Computed values

ordered InAs0.5P0.5 (P-4m2)
functional: GGA-PBEsol
heat of formation: 0.07 eV per atom

TaS2, sheet
functional: WC
D(E) averaged from about 0.2 eV below to about 0.2 eV above EF: 0.737 states/eV per atom

ordered Hf0.75Zr0.25O2 (Pmm2), +2.25% biaxial strain in the (100) plane, other dimensions held
functional: WC
theoretical lowest direct bandgap: 4.354 eV

MoWS2Te2 (P-6m2)
functional: r2SCAN+rVV10
C44: 18.05 GPa
ν (Hill average): 0.228

VTaO5 (Pm), at 20 GPa
functional: HSEsol
theoretical band gap Eg: 2.42 eV

ordered AlP0.5As0.5 (Pmn21), on the lattice of Ga2PAs
functional: revPBE+D3(BJ)
remark: doubtful
me*: 0.32 m_e

InAg (P4/mmm), -0.5% biaxial strain in the (100) plane
functional: GGA-PBE
D(E) averaged from about 0.2 eV below to about 0.2 eV above EF: 0.331 states/eV per atom
mean carrier speed at the Fermi energy: 11.96 10⁵ m/s
strain-induced change in total energy: 0.080 meV atom⁻¹
mean biaxial stress (tension positive): -0.112 GPa

Ge5SSeTe3 (Cm), +3% uniaxial strain along [010], other dimensions held
functional: HSEsol
theoretical lowest direct bandgap: 0.997 eV

ordered Sn0.375Si0.625 (Cm)
functional: LDA
average volume per atom: 24.3 Å³ per atom

InMn3Ti3Sb (Amm2)
functional: WC
remark: doubtful
D(E) averaged from about 0.2 eV below to about 0.2 eV above EF: 0.858 states/eV per atom
spin polarization near EF: -14.98 %
maximum atom-resolved spin moment: 2.373 μB

In3GaTe2Se2, sheet, -1% uniaxial strain in its plane, at right angles to a shortest lattice vector
functional: HSE
remark: doubtful
EA: 4.00 eV

ordered In0.5Al0.5Sb (R3m), -1% uniaxial strain along [0001]
functional: GGA-PBE
average volume per atom: 33.0 Å³ per atom

SnGePb4 (P3m1)
functional: r²SCAN
remark: without LO-TO splitting
highest-frequency Γ mode without LO–TO splitting: 167 cm-1

MgGeSi2As4 (I-4)
functional: PET-OMat-S (machine-learned potential)
average volume per atom: 24.2 Å³ per atom

ordered Si0.5Sn0.5 (Pmma), -1.2% biaxial strain in the (100) plane
functional: vdW-DF-C09
strain-induced change in total energy: 2.952 meV atom⁻¹
mean biaxial stress (tension positive): -1.542 GPa

Zn2AlPtEu (Imm2)
functional: MACE-MPA-0 (machine-learned potential)
arithmetic mean of the Voigt and Reuss shear moduli: 22.29 GPa
isotropic Young's modulus in the Voigt–Reuss–Hill (VRH) scheme: 60.02 GPa

NbMoAs4 (Cm), +1.2% uniaxial strain along [010]
functional: r²SCAN
theoretical band gap Eg: 0.00 eV

Cd3In2SnO8 (Cm), +1.6% biaxial strain in the (010) plane
functional: GGA-PBEsol
longest Cd bond length in the first coordination shell: 2.322 Å
strain perpendicular to the (010) plane: -1.819 %

SrN2 (I4/mmm), on the lattice of CaN2
functional: GGA-PBEsol
remark: without LO-TO splitting
highest-frequency Γ mode without LO–TO splitting: 1656 cm-1

Cu7InO4 (C2/m), -3% biaxial strain in the (100) plane
functional: GGA-PBEsol
lattice parameter a: 6.647 Å
b: 5.742 Å
unit-cell parameter c: 8.843 Å
density: 6.256 g/cc
average distance from each atom to its closest neighbor: 1.879 Å
min. O–1NN distance: 1.820 Å

HfSiCSn (Pmm2)
functional: vdW-DF-cx
heat of formation: 0.41 eV per atom

Ta4BC (I422)
functional: r²SCAN
D(E) averaged from about 0.4 eV below to about 0.4 eV above EF: 0.408 states/eV per atom

MnCu3KS4 (P-43m), +1.5% biaxial strain in the (001) plane
functional: MACE-MPA-0 (machine-learned potential)
average volume per atom: 21.4 Å³ per atom

Al2PSb (R3m), +1% biaxial strain in the (0001) plane, other dimensions held
functional: HSE
theoretical lowest direct bandgap: 1.013 eV

Zr2SeTe3 (P-3m1)
functional: LDA
D(E) averaged from about 0.4 eV below to about 0.4 eV above EF: 0.505 states/eV per atom

MgZnO2 (R-3m), -1% biaxial strain in the (0001) plane
functional: LDA
strain-induced change in total energy: 2.279 meV atom⁻¹
mean biaxial stress (tension positive): -4.026 GPa

NaAgIBr (R3m)
functional: GGA-PBEsol
average volume per atom: 27.2 Å³ per atom

WReSe4 (P21/m), on the lattice of WReS4
functional: r²SCAN
theoretical band gap Eg: 0.00 eV

Ti2W2Cu (Cm), -1% uniaxial strain along [010]
functional: GGA-PBEsol
longest Ti bond length in the first coordination shell: 3.202 Å
average lateral strain: 0.436 %

FeBiTe3 (Pm-3m)
functional: PET-OMat-S (machine-learned potential)
bulk modulus B: 55 GPa

AlGaNAs (P3m1), -1% biaxial strain in the (0001) plane
functional: PET-OMAD-S (machine-learned potential)
strain-induced change in total energy: 1.450 meV atom⁻¹
mean biaxial stress (tension positive): -1.518 GPa

Ru2BiKO6 (Imm2), -4.5% uniaxial strain along [001]
functional: GGA-PBEsol
average volume per atom: 11.8 Å³ per atom